With optB88-vdW, we obtain for rhombohedral SnCu$_6$ [R$\bar{3}$m] (remark: doubtful: it includes the strain energy of another functional's geometry) a formation energy from the elements of 0.07 eV/atom.